First-principles data

LaSc2In (space group P4/mmm); MACE-MPA-0 (machine-learned potential); stiffness matrix element C44: 45.27 GPa; VRH Poisson's ratio: 0.278; longitudinal wave speed c_L in a polycrystal: 3.717 km s⁻¹; polycrystalline transverse sound velocity: 2.061 km s⁻¹; θ_D^el: 228.0 K
Al2GaP2Sb (space group I-4m2); PET-MAD-S 1.6 (machine-learned potential); stiffness matrix element C44: 51.11 GPa; VRH Poisson's ratio: 0.261; calculated Vickers hardness (empirical relation): 5.804 GPa; longitudinal wave speed c_L in a polycrystal: 5.685 km s⁻¹; polycrystalline transverse sound velocity: 3.234 km s⁻¹; θ_D^el: 375.5 K
ScAlN2 (space group P4/nmm); PBEsol; stiffness matrix element C44: 197.9 GPa; VRH Poisson's ratio: 0.193; longitudinal wave speed c_L in a polycrystal: 10.40 km s⁻¹; polycrystalline transverse sound velocity: 6.417 km s⁻¹; θ_D^el: 981.5 K
PdAg2I6 (space group P-31m); PET-MAD-S 1.6 (machine-learned potential); stiffness matrix element C44: 3.55 GPa; VRH Poisson's ratio: 0.424; longitudinal wave speed c_L in a polycrystal: 2.758 km s⁻¹; polycrystalline transverse sound velocity: 1.000 km s⁻¹; θ_D^el: 106.6 K
AlCuMn (space group P4/nmm); MACE-MPA-0 (machine-learned potential); stiffness matrix element C44: 123.9 GPa; VRH Poisson's ratio: 0.303; longitudinal wave speed c_L in a polycrystal: 6.074 km s⁻¹; polycrystalline transverse sound velocity: 3.228 km s⁻¹; θ_D^el: 468.2 K
ordered RbZnP0.5As0.5 (space group P-6m2); PET-OMat-S (machine-learned potential); stiffness matrix element C44: 12.58 GPa; VRH Poisson's ratio: 0.239; longitudinal wave speed c_L in a polycrystal: 3.901 km s⁻¹; polycrystalline transverse sound velocity: 2.284 km s⁻¹; θ_D^el: 247.4 K
CuSiBiS (space group R3m); PBEsol; stiffness matrix element C44: 16.46 GPa; VRH Poisson's ratio: 0.307; longitudinal wave speed c_L in a polycrystal: 3.925 km s⁻¹; polycrystalline transverse sound velocity: 2.072 km s⁻¹; θ_D^el: 244.2 K
ordered FeSi0.5Ge0.5 (space group P4/mmm); PET-OMat-S (machine-learned potential); stiffness matrix element C44: 74.81 GPa; VRH Poisson's ratio: 0.311; longitudinal wave speed c_L in a polycrystal: 6.510 km s⁻¹; polycrystalline transverse sound velocity: 3.407 km s⁻¹; θ_D^el: 506.6 K
W3VCN3 (space group P-6m2); PET-OMAD-S (machine-learned potential); stiffness matrix element C44: 189.6 GPa; VRH Poisson's ratio: 0.273; longitudinal wave speed c_L in a polycrystal: 6.623 km s⁻¹; polycrystalline transverse sound velocity: 3.704 km s⁻¹; θ_D^el: 574.6 K
MgSc2Cu (space group P4/mmm); PBEsol; stiffness matrix element C44: 53.40 GPa; Drude plasma energy ħω_p averaged over directions: 3.632 eV; unscreened plasma energy in the basal plane: 3.636 eV; free-carrier plasma energy in the c direction: 3.625 eV; (ρλ)_avg over directions: 14.51 10⁻¹⁶ Ω m²; basal-plane resistivity scaling figure of merit (ρ_0λ): 14.79 10⁻¹⁶ Ω m²
SnZnAg2 (space group I-4m2); MACE-MPA-0 (machine-learned potential); stiffness matrix element C44: 6.58 GPa; VRH Poisson's ratio: 0.439; longitudinal wave speed c_L in a polycrystal: 2.898 km s⁻¹; polycrystalline transverse sound velocity: 0.958 km s⁻¹; θ_D^el: 121.3 K
Cu2MgGeTe4 (space group I-42m); PBEsol; stiffness matrix element C44: 25.84 GPa; VRH Poisson's ratio: 0.334; longitudinal wave speed c_L in a polycrystal: 3.756 km s⁻¹; polycrystalline transverse sound velocity: 1.874 km s⁻¹; θ_D^el: 206.4 K
AuMoTi2 (space group Fm-3m); HSE06; stiffness matrix element C44: 69.93 GPa; VRH Poisson's ratio: 0.332; longitudinal wave speed c_L in a polycrystal: 5.243 km s⁻¹; polycrystalline transverse sound velocity: 2.628 km s⁻¹; θ_D^el: 349.3 K
Y2O2Te (yttrium oxytelluride) (space group P-3m1); MACE-MPA-0 (machine-learned potential); stiffness matrix element C44: 46.76 GPa; VRH Poisson's ratio: 0.255; longitudinal wave speed c_L in a polycrystal: 4.820 km s⁻¹; polycrystalline transverse sound velocity: 2.766 km s⁻¹; θ_D^el: 340.1 K
IrGa2 (space group Fm-3m); N12; stiffness matrix element C44: 38.94 GPa; VRH Poisson's ratio: 0.406; longitudinal wave speed c_L in a polycrystal: 4.177 km s⁻¹; polycrystalline transverse sound velocity: 1.665 km s⁻¹; θ_D^el: 219.4 K
NiCu2Mo (space group P4/mmm); MACE-MPA-0 (machine-learned potential) (remark: doubtful: it relaxed to a cell whose proportions differ from the given one's by over 8%); stiffness matrix element C44: 67.08 GPa; VRH Poisson's ratio: 0.388